First-principles data

Formula  Symmetry  Method  Remark  Mixing energy relative to WAlSe4 and WGaSe4 in the C2/m structure [meV/atom]
monoclinic ordered WAl0.5Ga0.5Se4  Cm, No. 8  HSE  doubtful: it includes the strain energy of another functional's geometry  -0.134